First-principles data

At the RPBE//PBE0-D3(BJ) level, the gas-phase reaction Ru(Me-amd)2(CO)2 → RuH(Me-amd)(CO)2 + CH3NC(CH3)NCH2 (Me-amd: N,N'-dimethylacetamidinate) (remark: not checked against measurements) shows an enthalpy of reaction at 298 K of 120.4 kJ/mol.

According to CCSD(T)//PBE0-D3(BJ), the gas-phase reaction AsH2(NEtMe) → AsH + HNEtMe (remark: not checked against measurements) has an enthalpy of reaction at 298 K of 120.3 kJ/mol.

At the PW6B95-D3(BJ)//ωB97X-D3(BJ) level, the reaction of SnCl<sub>4</sub> with HCOOH to form Sn(HCOO)Cl<sub>3</sub> and HCl in the gas phase shows a ΔH<sub>rxn</sub> at 298 K of 33.7 kJ/mol.

At the CCSD(T)//ωB97X-D3(BJ) level, the gas-phase addition of SiH<sub>2</sub>Cl<sub>2</sub> to WOCl<sub>4</sub> to form W(SiH<sub>2</sub>ClO)Cl<sub>5</sub> (remark: not checked against measurements) shows a ΔH<sub>rxn</sub> at 298 K of 14.7 kJ/mol.